Computed values

We ran DFT-HSE06 on the (010) monoclinic AcLaS4 surface [Cm] (7.7 Å thick film) and found that its calculated band gap is 2.46 eV. We ran DFT-HSE06 on rhombohedral ScNi2AsO6 [R3] and found that its calculated widest gap near the Fermi level is 4.572 eV, its calculated gap between filled and empty levels is 4.572 eV and its largest spin moment on one atom is 1.720 μB. We ran DFT-r2SCAN on Pt_i (q = 0) in monoclinic Ba2Pt6SnGe [C2/m] (simulation box of 30 atoms) and found that its largest shift of a host atom is 0.475 Å. When the (001) orthorhombic Zr2BN surface [Cmcm] (9.5 Å thick film) is calculated with r2SCAN+SOC, the work function is 3.19 eV. When S_P (7-fold site) in hexagonal Sc2Ru12P7 [P-6] (1 of 14 replaced) is calculated with BLYP, the density of states within about 0.4 eV of the Fermi level is 0.484 states/eV per atom. When the (11-20) trigonal TlGeSbBr6 surface [P312] (7.1 Å thick film) is calculated with DFT-HSE06, the ionization energy is 6.66 eV. When Al substituting for Zn in Ca3Ni2Zn2Sb4 [P-3m1] (1 in 6) is calculated with DFT-r2SCAN, the substitution energy is -0.20 eV. We ran rev-vdW-DF2 on Mo_W (q = 0) (next to 2 Mo and 6 W) in tetragonal W8Mo [I4/mmm] (simulation box of 27 atoms) and found that its density of states within about 0.4 eV of the Fermi level is 0.530 states/eV per atom. We ran DFT (LDA) on a neutral Se vacancy (site 1 of 5) in Zn6Se5Te [Cm] (36-atom cell, from the pure elements) (remark: doubtful: it includes the strain energy of another functional's geometry) and found that its formation energy is 3.79 eV. We ran PET-OMat-S (machine-learned potential) on Va_Co (q = 0) in tetragonal Fe9Co2Pt [P4/mmm] (pure-element reservoirs, 24-atom supercell) and found that its formation energy is 2.03 eV. When the (111) surface of Sc2CrH6 [Fm-3m] (15.0 Å film) is calculated with DFT-HSE06, the distance between the film's outermost nuclei is 13.24 Å and the shortest distance between two atoms is 1.681 Å. When rhombohedral Ti2SbS [R3m] is calculated with DFT-PBEsol, the density of states within about 0.4 eV of the Fermi level is 0.672 states/eV per atom. We ran HSE12 on Sn3Ge2Se10 [C2/m] and found that its calculated smallest direct gap is 1.089 eV. When Ir_W in wolframite-type magnesium tungstate [P2/c] (1 of 8 replaced) is calculated with DFT-HSE06, the substitution energy is 7.43 eV. When Fe2Co [I4/mmm] is calculated with DFT-HSE06 (remark: doubtful: it includes the strain energy of another functional's geometry), the formation energy is -0.30 eV/atom. When As_Al (q = 0) (site 5 of 6) in monoclinic Al6AsSb5 [Cm] (pure-element reservoirs, 48-atom supercell) is calculated with r2SCAN+D4, the formation energy is 1.76 eV. We ran DFT-PBEsol on cubic KNa3H4 [Pm-3m] and found that its shear modulus (Hill average) is 16.34 GPa, its Young's modulus (Hill average) is 38.84 GPa, its energy of mixing from KH and NaH in the Fm-3m structure is 44.88 meV/atom, its Poisson's ratio (Hill average) is 0.189, its longitudinal speed of sound in a polycrystal is 5.427 km/s and its transverse speed of sound in a polycrystal is 3.362 km/s. When the (100) tetragonal SrAuCuGe2 surface [I-4m2] (10.9 Å thick film) is calculated with r2SCAN+SOC, the surface energy is 0.96 J/m2. When Ga_Ge (next to 1 C) in triclinic Ge2Si3C5 [P1] (1 of 8 replaced) is calculated with DFT-HSE06, the density of states within about 0.4 eV of the Fermi level is 0.073 states/eV per atom. When Mg_Mo in scheelite-type strontium molybdate (1 of 4 replaced) is calculated with DFT-PBEsol (remark: doubtful: it relaxed to a cell whose proportions differ from the given one's by over 8%), the calculated widest gap near the Fermi level is 2.141 eV and the calculated gap between filled and empty levels is 0.196 eV. We ran DFT-r2SCAN on Ca_Cu (site 1 of 5) in triclinic Cu2WO4 [P-1] (1 of 8 replaced) (remark: doubtful: the result may have an error that comes from the set-up or the analysis) and found that its largest spin moment on one atom is 0.269 μB. We ran BEEF-vdW on monoclinic HgMnF6 [C2/m] and found that its net magnetic moment is 0.38 μB/atom. We ran DFT-HSE06 on Ag_Ni (q = 0) in orthorhombic Ni2AgZnF8 [Cmmm] (pure-element reservoirs, 24-atom supercell) (remark: not the ground state; doubtful: it includes the strain energy of another functional's geometry) and found that its formation energy is 4.35 eV. We ran optPBE-vdW on the (0001) surface of MgCoO3 [R-3] (9.0 Å film) and found that its largest spin moment on one atom is 0.674 μB. When the (101) tetragonal BaPbCl4 surface [P4/mmm] (12.2 Å thick film) is calculated with v2-sregTM, the electron affinity is 3.68 eV. We ran HISS on cubic BaRa3F8 [Pm-3m] and found that its longitudinal speed of sound in a polycrystal is 3.760 km/s, its transverse speed of sound in a polycrystal is 1.963 km/s and its elastic Debye temperature is 236.3 K. When Ti9MnGe7 [P-31m] (far pair) is calculated with DFT (LDA), the density of states within about 0.4 eV of the Fermi level is 0.737 states/eV per atom, the spin polarisation near the Fermi level is 1.99 %, the net spin moment of the cell is 2.139 μB and the largest spin moment on one atom is 1.360 μB. When Sc_Y in trigonal YNiIn [P31m] (1 of 9 replaced) is calculated with DFT-PBEsol, the density of states within about 0.4 eV of the Fermi level is 0.706 states/eV per atom. We ran r2SCAN-L on Pt_Cu in tetragonal Ca3Cu2 [P4/mbm] (1 of 12 replaced) and found that its density of states within about 0.4 eV of the Fermi level is 0.661 states/eV per atom. When Au_Nb in L21 NbRu2Al (1 of 8 replaced) is calculated with SCAN, the density of states within about 0.4 eV of the Fermi level is 0.250 states/eV per atom. We ran DFT-r2SCAN on monoclinic In4Al2P2SbAs3 [Pm] and found that its mean electron effective mass is 0.06 m_e. We ran r2SCAN+SOC on the (10-10) trigonal Ti3TaSn2 surface [P-3m1] (12.1 Å thick film) and found that its work function is 4.22 eV.